Calculated properties

r2SCAN with spin–orbit coupling run on AcFrMnSe₃ (space group Cmcm, #63) finished: magnetic anisotropy constant = 0.097 MJ/m³, magnetic anisotropy energy = 0.13 meV per magnetic atom
r2SCAN run on antiperovskite Ca₃OPb finished: electrons per atom (filled shells, Pb 6s) = 1.7, band centre from the valence band top (filled shells, Pb 6s) = -8.63 eV, electrons per atom (filled shells, Pb 6p) = 4.5, band centre from the valence band top (filled shells, Pb 6p) = -1.75 eV, electrons per atom (filled shells, O 2p) = 5.4, band centre from the valence band top (filled shells, O 2p) = -5.05 eV
r2SCAN+rVV10 run on Br₆CsHfTl (space group P3̄1c, #163) finished: field gradient Vzz (Cs) = 3.04 ×10²¹ V/m², field gradient's asymmetry (Cs) = 0.00, quadrupole coupling size (Cs) = 0.252 MHz, highest NQR line (Cs) = 0.054 MHz, field gradient Vzz (Tl) = 5.86 ×10²¹ V/m², field gradient's asymmetry (Tl) = 0.00
r2SCAN run on La3PdGa5O14 (space group P321) finished: elastic constant (C11) = 190 GPa, elastic constant (C12) = 114 GPa, elastic constant (C13) = 106 GPa, elastic constant (C33) = 256 GPa, elastic constant (C44) = 49.1 GPa, elastic constant (C14) = -10.0 GPa
r2SCAN+rVV10 run on C26H24MnN6O2S2 (space group P-1) finished: energy of formation = -0.10 eV per atom
r2SCAN run on Ag₄Al₂Y (space group I4/mmm, #139) finished: resistivity times mean free path along worst axis = 16.7 ×10⁻¹⁶ Ω m²
r2SCAN run on CsF₆K₂Tl₃ (space group C2/m, #12) finished: volume = 21.9 Å³ per atom
r2SCAN run on CuLa₂Pt₃Sn₄ (space group P4̄m2, #115) finished: field gradient Vzz (La) = 4.98 ×10²¹ V/m², field gradient's asymmetry (La) = 0.43, quadrupole coupling size (La) = 24.8 MHz, highest NQR line (La) = 5.21 MHz, field gradient Vzz (Cu) = -0.94 ×10²¹ V/m², field gradient's asymmetry (Cu) = 0.00